First-principles data

- lithium europium silicide LiEu2Si3 [C2/m, no. 12]: DFT (r2SCAN) plasma frequency 1.59 eV, rms Fermi velocity 1.98 ×10⁵ m/s, resistivity times mean free path 43.1 ×10⁻¹⁶ Ω m², lowest plasma frequency 1.16 eV, highest plasma frequency 1.97 eV, resistivity times mean free path along best axis 28.7 ×10⁻¹⁶ Ω m²
- Ca4SiAs [P4/mmm]: DFT (r2SCAN) plasma frequency 2.62 eV, rms Fermi velocity 4.25 ×10⁵ m/s, resistivity times mean free path 31.0 ×10⁻¹⁶ Ω m², lowest plasma frequency 2.54 eV, highest plasma frequency 2.78 eV, resistivity times mean free path along best axis 26.8 ×10⁻¹⁶ Ω m²
- NiAuBi3 intermetallic [P21/m, no. 11]: r2SCAN+rVV10 plasma frequency 4.35 eV, rms Fermi velocity 6.50 ×10⁵ m/s, resistivity times mean free path 17.7 ×10⁻¹⁶ Ω m², lowest plasma frequency 3.81 eV, highest plasma frequency 5.08 eV, resistivity times mean free path along best axis 12.9 ×10⁻¹⁶ Ω m²
- LaTiGe [I4/mmm]: DFT (r2SCAN) plasma frequency 2.32 eV, rms Fermi velocity 3.30 ×10⁵ m/s, resistivity times mean free path 32.3 ×10⁻¹⁶ Ω m², lowest plasma frequency 1.25 eV, highest plasma frequency 2.70 eV, resistivity times mean free path along best axis 23.9 ×10⁻¹⁶ Ω m²